Simulation summary

initially bare Ru(10-10), after adsorbing 13.1 O per nm², 0.92 nm² cell; r2SCAN+rVV10 (remark: r2SCAN+rVV10's magnetism here may be an artefact); mean Bader charge before the modification (surface Ru bonded to 2 O of the added atoms) -0.04 e; mean Bader charge after the modification (surface Ru bonded to 2 O of the added atoms) 0.60 e; mean length of the intact back bonds to Ru before the modification (surface Ru bonded to 2 O of the added atoms) 2.635 Å; mean length of the intact back bonds to Ru after the modification (surface Ru bonded to 2 O of the added atoms) 2.713 Å
OH-terminated monoclinic ZrO2(-111) (4.5 bridging OH nm⁻²), band of the O-H stretch of OH bonded to two Zr (the lower in wavenumber of 2 such; one mode per cell) at the reacting site after the step O-H* + MoO2Cl2 → O-MoO2Cl* + HCl, 1.3 nm² supercell; r2SCAN+rVV10 (remark: not checked against measurements; the product may have lower forms); infrared intensity (per cell, field normal to the surface) 11 km/mol
interstitial molecular H2 in amorphous gallium zinc oxide (Ga:Zn = 1:1); hybrid DFT (HSE06) (remark: a learned potential made the glass; not checked against measurements); standard deviation over sites beside voids of the lowest single-hop barrier (charge 0, from H2 to one H on metal and a hydroxyl) 0.36 eV; standard deviation over sites beside voids of the lowest single-hop barrier (charge 0, H2 moves to another place) 0.43 eV
amorphous SiO2 with 4.1 OH per nm², carrying the product of O-H* + Mo(PhEt)2 → O-Mo(PhEt)(PhEt·H)*, reaction Mo(PhEt)(PhEt·H)* + H2 → MoH(PhEt)* + PhEt·H2, 1.45 nm² cell; ωB97M-V//r2SCAN+rVV10 (remark: not checked against measurements; one patch of a glass that a learned potential made; the precursor's own reaction is doubtful; the slab has a lower form); reaction energy (from the separated reactants to the adsorbed products) 0.57 eV; reaction energy (from the separated reactants to the separated products) 1.69 eV; desorption energy of the gaseous product 1.12 eV
amorphous In-Ga oxide (In:Ga = 3:1), In atom (bonded to 5 O at 2.03 to 2.25 Å), defect-free, quenched sample 3; r2SCAN with semicore states (remark: such values missed their lab check, which had only other elements; a learned potential made the glass); quadrupole coupling C_Q of ¹¹⁵In 402 MHz
amorphous InGaZnO4 cooled from the melt at 270 K/ps, O atom (bonded to 1 In and 2 Ga at 1.78 to 2.05 Å), quenched sample no. 8, free of defects; r2SCAN with semicore states (remark: such values missed their lab check; a learned potential made the glass; the sign means little, as η is near 1); quadrupole coupling C_Q of ¹⁷O -5.27 MHz
Si(111), with one H on each top Si atom, etch step (*Si)SiH(OH)2 → *SiH + Si(OH)2(g) (Si(OH)2 leaving), 1.15 nm² cell; ωB97M-V//r2SCAN+rVV10 with a CCSD(T) cluster correction (remark: r2SCAN+rVV10 missed its lab check on desorption); reaction energy (to the separated products) 1.63 eV; desorption energy of the gaseous product 0.21 eV
SiO2 on the (0001) and (000-1) surfaces of 4H-SiC, O atom (bonded to 1 C at 1.45 Å and 1 Si at 1.68 Å with an angle of 120°; 4.1 Å from the defect's centre; 0.5 Å into the amorphous SiO2 from the interface at the C face (000-1) of 4H-SiC) at an O vacancy (charge -1; spin moment 1 μB; 1.7 Å into the amorphous SiO2 from the interface at the C face (000-1) of 4H-SiC) in a stack; PBEsol ΔSCF on HSE06 geometries (remark: atoms' shifts narrowly missed their lab check; one small model of the interface); initial-state part of the O 1s shift (relative to the same atom without the defect) -0.37 eV; final-state (screening) part of the O 1s shift (relative to the same atom without the defect) 0.11 eV
beta-Si3N4, relaxation time approximation (RTA), T = 300 K; r2SCAN + Boltzmann transport (3- and 4-phonon and isotope scattering) (remark: this method makes the pure crystal's conductivity far too high); phonon mean free path (below which 10% of the heat is carried) 43 nm; phonon mean free path (below which 50% of the heat is carried) 260 nm; phonon mean free path (below which 90% of the heat is carried) 1800 nm
substrate-free HfO2 film 8 cation layers thick, cut parallel to the (100) plane of the tetragonal P42/nmc crystal, indexed in a 3.6 × 3.6 × 5.2 Å basis, double-sided HCl adsorption, 3 per side per 37 Å² cell; r2SCAN+rVV10 (remark: not checked against measurements); mean bond length in cation layer 1 (counted from the surface, mean of both faces) 2.195 Å; mean bond length in cation layer 2 (counted from the surface, mean of both faces) 2.168 Å; mean bond length in cation layer 3 (counted from the surface, mean of both faces) 2.151 Å; mean bond length in cation layer 4 (counted from the surface, mean of both faces) 2.146 Å
CoAl [Pm-3m], Cl migration by the interstitial mechanism; r2SCAN+rVV10 on rescaled r2SCAN geometries (remark: not checked against measurements; run without spin, though r2SCAN would give the crystal moments; the small cell strains the interstitial, raising its energy; the small cell strains the saddle, raising its energy); migration barrier for diffusion in three dimensions (without zero-point energy) 0.31 eV; migration barrier for diffusion in three dimensions (with zero-point energy from r2SCAN) 0.30 eV
single Pb atom on freestanding 1H-MoS2 monolayer with two adjacent S vacancies in the top S layer; RPBE on r2SCAN+rVV10 geometries (remark: the same calculation in r2SCAN+rVV10 missed its lab check); binding energy (at its deepest site, against the free atom, positive if bound) 2.41 eV; energy relative to the free atom (at the transition state for passing through) 3.83 eV; energy relative to an adatom on the pristine sheet (at its deepest site) -1.82 eV; energy relative to an adatom on the pristine sheet (at the transition state for passing through) 4.43 eV
amorphous Ga-Zn oxide (Ga:Zn = 1:5), O atom (bonded to 1 Ga and 2 Zn; 2.80 Å from the defect) at interstitial H (charge -1; as H on metal; nearest metals Zn at 1.7 Å, Zn at 1.8 Å, Zn at 2.6 Å, Zn at 3.3 Å and Zn at 3.3 Å); DFT (r2SCAN) (remark: not checked against measurements; a learned potential made the glass; usually not the lowest form at this charge; without the cell's charged background, about 0.2 eV higher per unit of positive charge; with the core hole its sign may differ); initial-state O 1s binding-energy shift (relative to its element's mean in the defect-free film) -0.16 eV; initial-state O 1s binding-energy shift (relative to the same atom without the defect) 0.04 eV
gas-phase reaction GaH2(OH) → GaH2 + OH; a collision-limit estimate on ωB97M-V//PBE0-D3(BJ) (remark: not checked against measurements); log10 of an upper bound on the high-pressure rate constant in s⁻¹ (200 °C) -31.8; log10 of an upper bound on the high-pressure rate constant in s⁻¹ (300 °C) -23.2; log10 of an upper bound on the high-pressure rate constant in s⁻¹ (400 °C) -17.2
clean (111) facet of Cu, reaction [C8H17S]* + HfCl4 → Cl* + [C8H17S]HfCl3 at a full inhibitor layer of 1-octanethiol (bound by OctSH → C8H17S* + ½ H2; 6.1 per nm²), supercell area 1.48 nm², p_gas = 10 Pa; transition-state theory on rev-vdW-DF2//r2SCAN+rVV10 (remark: not checked against measurements; from a constrained structure, not a true saddle; the final products' energy is unknown; with estimated vibrations); log10 of the net rate per site in s⁻¹, ignoring competing reactions (150 °C) -44.0; log10 of the net rate per site in s⁻¹, ignoring competing reactions (250 °C) -35.6; log10 of the net rate per site in s⁻¹, ignoring competing reactions (350 °C) -29.9
TiN(100) slab, initially bare, with H surface coverage of 1.4 atoms per square nanometre, reaction 1/2 H2(g) → H(surface), surface unit cell of 0.71 nm²; r2SCAN+rVV10 (remark: not checked against measurements); mean reaction energy (from zero up to this coverage) 0.11 eV
the gas-phase dissociative ionization e⁻ + VOF3 → VOF2⁺ + F + 2 e⁻; CCSD(T)//ωB97X-D3(BJ) (remark: not checked against measurements; some of this molecule's thresholds have a large triples correction); thermochemical threshold energy at 0 K 15.31 eV
diamond-cubic Ge [Fd-3m], B on Ge's site next to P on Ge's site, at the measured lattice, charge 0, atom: B with 1 P at 2.06 Å and 3 Ge at 2.17 Å, part of the defect; PBEsol ΔSCF on r2SCAN geometries (remark: such values missed their lab check, which had only other elements; one k-point can split like atoms by about 0.3 eV); core-level B 1s binding-energy shift (relative to B on Ge's site at charge -1) 0.62 eV
a-In2O3, In atom (bonded to 5 O; 3.46 Å from the defect) at an O vacancy holding two H (charge +2; as one H on metal and a hydroxyl; the missing O was bonded to 4 In; nearest metals In at 2.0 Å, In at 2.1 Å, In at 2.7 Å, In at 2.8 Å and In at 3.8 Å); DFT (r2SCAN) (remark: not checked against measurements; a learned potential made the glass; without the cell's charged background, about 0.2 eV higher per unit of positive charge; with the core hole its sign may differ); initial-state In 1s binding-energy shift (relative to its element's mean in the defect-free film) 0.28 eV; initial-state In 1s binding-energy shift (relative to the same atom without the defect) 0.15 eV
bare (010) surface of NiSi (space group Pnma, b < a and b < c), O atom (bonded to S, and to Si of the surface) of intact adsorbed SOCl2, at a coverage of 0.89/nm²; PBEsol ΔSCF on r2SCAN+rVV10 geometries (remark: its lab check passed, but had no case like this; the thin slab distorts; the surface is metastable, as it has a lower form; at best metastable, as a reacted form is lower); core-level O 1s binding energy (from the Fermi level, calibrated to one measured line) 532.23 eV
gaseous PtMe2, name: dimethylplatinum; ωB97M-V//ωB97X-D3(BJ); Pt 5d share of the orbital emptied by vertical ionization 61 %; Pt 6s share of the orbital emptied by vertical ionization 25 %; C 2p share of the orbital emptied by vertical ionization 13 %; root-mean-square radius of the orbital emptied by vertical ionization 1.4 Å
pseudomorphic Os film on Mo(110), 1 ML coverage; r2SCAN+rVV10; work function 4.79 eV; shortest distance from the first layer to substrate Mo 2.61 Å; Bader charge per atom of the first layer -0.40 e; magnitude of the top layer's Hirshfeld spin moment per atom 0.00 μB; top layer's d-band centre relative to the Fermi level -1.39 eV
polar orthorhombic (Pca21) Hf0.5Zr0.5O2 with Ce on 6.25% of the cation sites, (111) film at -2% biaxial strain, one quasi-random Hf15Zr15Ce2O64 cell, uniform polarization reversal through the tetragonal structure; DFT (r2SCAN) (remark: the same calculation in r2SCAN+rVV10 missed its lab check; real films switch at far lower fields); intrinsic coercive field from the path's steepest slope (forward) 8.3 MV/cm; intrinsic coercive field from the path's steepest slope (backward) 9.5 MV/cm
W(Re) Σ3 (112)/[1-10] symmetric tilt grain boundary, bcc W host with Re at the boundary, replacing W at the most open boundary site, coverage of one solute atom per 0.74 nm²; DFT (r2SCAN) (remark: this method missed its lab check); segregation energy from a substitutional site in bulk W (negative if bound) -0.19 eV